- SrRu2Te5 (Pmn2_1): DFT (r2SCAN) density 6.36 g/cm3, E_hull (compound itself excluded from the hull) 317 meV atom⁻¹, atomization energy per atom 3.71 eV atom⁻¹, N(E_F) 0.60 per eV per atom
- CaAl2TaS6 (P-1): DFT (r2SCAN) volume 21.3 A^3/atom
- FeGa (Pnma): DFT (r2SCAN) density 8.00 g/cm3, E_hull (compound itself excluded from the hull) 82 meV atom⁻¹, atomization energy per atom 3.79 eV atom⁻¹, N(E_F) 0.50 per eV per atom
- Al2GeTe (I-42d): hybrid DFT (HSE06) computed E_g^dir 1.61 eV
- SrScO (P2/m): DFT (r2SCAN) heat of formation -2.01 eV atom⁻¹
- Hg3BeS4 (R-3): r²SCAN+rVV10 volume 20.3 A^3/atom
- CaLaFeO4 (P4/nmm): hybrid DFT (HSE06) computed E_g^dir 3.91 eV, density 5.44 g/cm3, E_hull (compound itself excluded from the hull) 51 meV atom⁻¹
- Ba2Y2S5 (Pnma): DFT (r2SCAN) density 3.69 g/cm3, E_hull (compound itself excluded from the hull) 114 meV atom⁻¹, atomization energy per atom 5.37 eV atom⁻¹
- CoAl2TiO6 (P63mc): r²SCAN+U heat of formation -2.94 eV atom⁻¹
- La3Mg3PtGe2 (P-62m): DFT (r2SCAN) density 6.28 g/cm3, E_hull (compound itself excluded from the hull) -54 meV atom⁻¹, N(E_F) 0.59 per eV per atom
- Ga5Ge2 (Cmc2_1): DFT (r2SCAN) total magnetic moment per atom 0.00 μB/atom
- SrNbVO6 (P2_1/c): r²SCAN+rVV10 total magnetic moment per atom 0.00 μB/atom